DFT results

Ni(tmeda) adsorbed on Ni/Si-terminated NiSi(010) (axes b < a < c), tmeda: tetramethylethylenediamine
functional: optB88-vdW//rev-vdW-DF2
remark: the same calculation in rev-vdW-DF2 missed its lab check
formation energy (reference phases: Ni(s), CH4(g), NH3(g), H2(g)): 3.41 eV